Simulation summary

## Ti2C in Pnma
SevenNet-l3i5 (machine-learned potential) results
mean atomic volume: 13.3 A^3/atom

## Al3Cu2NiIr2 in Cmm2, #35, Pd(Ni), 1 in 4
SevenNet-0 (machine-learned potential) results
substitutional energy: -0.53 eV

## SnPd8 in I4/mmm, #139
SevenNet-l3i5 (machine-learned potential) results
remark: without LO-TO splitting
highest optical phonon frequency at Γ: 167 1/cm

## ZnSnO2 in P-1, #2, (001) slab, 4.4 Å film
HISS results
calculated direct band gap: 3.877 eV

## Ca2SnSiO6 in C2/m
MACE-MPA-0 (machine-learned potential) results
elastic-constant Debye temperature T_D: 627.9 K

## Fe2MnC in P21/c, #14
PBEsol results
volumetric mass density: 8.527 g/cm³
mean nearest-neighbour (NN) spacing: 1.941 Å
lattice constant a: 4.350 Å
lattice parameter b: 4.875 Å
c-axis length: 7.805 Å
∠(a, c) of the conventional cell: 122.8 deg

## VPtGa in Cmcm, neutral Pt vacancy, 24-atom cell, from the pure elements
mBEEF results
remark: doubtful: it includes the strain energy of another functional's geometry
defect formation energy: 2.60 eV

## Zn2Ti3O, (001) surface slab, about 8 Å thick (on the ordered crystal's own axes)
HISS results
calculated bandgap: 0.00 eV

## ZnRhLi in Pm, #6
LDA results
electronic density of states near the Fermi level (within about 0.4 eV): 0.605 states/eV per atom

## NiGe (nickel germanide) in P4/nmm, #129, (001) slab, 4.8 Å film
r2SCAN results
remark: doubtful
electronic density of states near the Fermi level (within about 0.2 eV): 0.267 states/eV per atom

## Sr2RuGa in R3m
OFR2 results
remark: doubtful: it includes the strain energy of another functional's geometry
enthalpy of formation: -0.19 eV/atom

## Hg4CdS2Se3 in I-4m2, #119, (100) slab, 4.3 Å film
r2SCAN results
surface energy σ: 0.20 J/m2

## SrBaSI2 in P1, #1
B1WC results
remark: doubtful: it includes the strain energy of another functional's geometry
mixing enthalpy with respect to R-3m Sr2SI2 and R-3m Ba2SI2: 4.607 meV per atom

## AuAg3Se2 in R32, #155, (10-10) slab, 6.3 Å film
MS-B86bl results
remark: doubtful: it includes the strain energy of another functional's geometry
surface energy σ: 0.06 J/m2

## WMo2Pt in Amm2
optB88-vdW results
electronic density of states near the Fermi level (within about 0.4 eV): 0.847 states/eV per atom

## HgSb2 in P-3m1, #164, neutral O(i), 27-atom cell, Sb-rich
r2SCAN+rVV10 results
remark: doubtful: it includes the strain energy of another functional's geometry
defect formation energy: -1.09 eV